Calculated properties

Formula, Case, Functional, Remark, Result
"amorphous SiO₂ with a methylated surface, used as a model of SiOCH, having 2.8 Si-CH₃ and 1.4 OH per square nanometer", "bis(ethylcyclopentadienyl)ruthenium adsorbed on a full inhibitor layer of pivalic acid (bound by tBuCOOH + OH* → C5H9O2* + H2O; 0.7 per nm²), 1.45 nm² supercell", transition-state theory on rev-vdW-DF2//r2SCAN+rVV10, not checked against measurements; one patch of a glass that a learned potential made; the slab may have a lower form; with estimated vibrations, activation energy for molecular desorption from the Arrhenius equation at 250 °C 0.57 eV; decadic logarithm of the molecular desorption rate constant in s⁻¹ at 150 °C 11.4; decadic logarithm of the molecular desorption rate constant in s⁻¹ at 250 °C 12.7
bare (0001) face of ruthenium, "dicarbonyl(methylcyclopentadienyl)(nitrosyl)molybdenum adsorbed, 1.01 nm² supercell", transition-state theory on optB88-vdW//r2SCAN+rVV10, not checked against measurements, activation energy for molecular desorption from the Arrhenius equation at 250 °C 4.07 eV; decadic logarithm of the molecular desorption rate constant in s⁻¹ at 150 °C -27.1; decadic logarithm of the molecular desorption rate constant in s⁻¹ at 250 °C -17.9; decadic logarithm of the molecular desorption rate constant in s⁻¹ at 350 °C -11.6; decadic logarithm of the molecular desorption rate constant in s⁻¹ at 450 °C -7.1
a-Al₂O₃ (7.2 OH/nm²), "Mo(CO)6 adsorbed on a full inhibitor layer of CF3COOH (bound by CF3COOH + OH* → C2O2F3* + H2O; 3.6 per nm²), less one molecule per cell,, 1.11 nm² supercell", transition-state theory on HSE06-D3(BJ)//r2SCAN+rVV10, not checked against measurements; one patch of a glass that a learned potential made; the slab has a lower form; with estimated vibrations, activation energy for molecular desorption from the Arrhenius equation at 250 °C 0.90 eV; decadic logarithm of the molecular desorption rate constant in s⁻¹ at 150 °C 6.0; decadic logarithm of the molecular desorption rate constant in s⁻¹ at 250 °C 8.1; decadic logarithm of the molecular desorption rate constant in s⁻¹ at 350 °C 9.4
amorphous Si3N4 with 4.3 NH2 and 4.3 NH per nm², "HfI4 adsorbed on a full inhibitor layer of acetic acid (bound by AcOH + NH2* → C2H3O2* + NH3; 4.3 per nm²), less one molecule per cell,, 1.16 nm² cell", transition-state theory on ωB97M-V//r2SCAN+rVV10, not checked against measurements; one patch of a glass that a learned potential made; the slab has a lower form; with estimated vibrations, activation energy for molecular desorption from the Arrhenius equation at 250 °C 2.28 eV; decadic logarithm of the molecular desorption rate constant in s⁻¹ at 150 °C -8.5; decadic logarithm of the molecular desorption rate constant in s⁻¹ at 250 °C -3.3; decadic logarithm of the molecular desorption rate constant in s⁻¹ at 350 °C 0.2
bare TiN(100), "MoF6 adsorbed on a full inhibitor layer of butanal (bound by butanal → C4H7O* + ½ H2; 5.6 per nm²), 1.78 nm² cell", transition-state theory on r2SCAN+rVV10, "not checked against measurements; it binds more strongly between the inhibitors; the adsorbed precursor is ionized, so this holds only at about one per cell; with estimated vibrations", "activation energy for molecular desorption from the Arrhenius equation at 400 °C 1.18 eV; log10 of the pre-exponential for desorption of the adsorbed molecule without reaction, in s⁻¹, at 400 °C 15.3; decadic logarithm of the molecular desorption rate constant in s⁻¹ at 250 °C 3.9; decadic logarithm of the molecular desorption rate constant in s⁻¹ at 400 °C 6.5; decadic logarithm of the molecular desorption rate constant in s⁻¹ at 550 °C 8.1"
a-HfO₂ (6.7 OH/nm²), "butylphosphonic acid adsorbed, 1.19 nm² supercell", transition-state theory on r2SCAN+rVV10, not checked against measurements; one patch of a glass that a learned potential made, "activation energy for molecular desorption from the Arrhenius equation at 250 °C 2.20 eV; log10 of the pre-exponential for desorption of the adsorbed molecule without reaction, in s⁻¹, at 250 °C 20.8; decadic logarithm of the molecular desorption rate constant in s⁻¹ at 150 °C -5.4; decadic logarithm of the molecular desorption rate constant in s⁻¹ at 250 °C -0.3; decadic logarithm of the molecular desorption rate constant in s⁻¹ at 350 °C 3.0; decadic logarithm of the molecular desorption rate constant in s⁻¹ at 450 °C 5.5"
bare (110) face of molybdenum, "HfCl4 adsorbed on a full inhibitor layer of bis(dimethylamino)dimethylsilane (bound by SiMe2(NMe2)2 → SiC6H17N2* + ½ H2; 2.0 per nm²), less one molecule per cell,, 1.54 nm² supercell", transition-state theory on optB88-vdW//r2SCAN+rVV10, not checked against measurements; with estimated vibrations, activation energy for molecular desorption from the Arrhenius equation at 250 °C 2.64 eV; decadic logarithm of the molecular desorption rate constant in s⁻¹ at 150 °C -14.3; decadic logarithm of the molecular desorption rate constant in s⁻¹ at 250 °C -8.3; decadic logarithm of the molecular desorption rate constant in s⁻¹ at 350 °C -4.2
bare (110) face of tungsten, "trimethylaluminium adsorbed on a full inhibitor layer of aniline (bound by aniline → C6H6N* + ½ H2; 2.0 per nm²), less one molecule per cell,, 1.48 nm² supercell", transition-state theory on optB88-vdW//r2SCAN+rVV10, not checked against measurements; with estimated vibrations, activation energy for molecular desorption from the Arrhenius equation at 250 °C 1.85 eV; decadic logarithm of the molecular desorption rate constant in s⁻¹ at 150 °C -2.7; decadic logarithm of the molecular desorption rate constant in s⁻¹ at 250 °C 1.5; decadic logarithm of the molecular desorption rate constant in s⁻¹ at 350 °C 4.3